Simulation summary

Sn3ZnZr5 [P63/mcm, hexagonal] was studied in r2SCAN, where its average net Bader charge per Zr atom equals 1.15 e, its average net Bader charge per Zn atom equals -1.06 e and its average net Bader charge per Sn atom equals -1.56 e.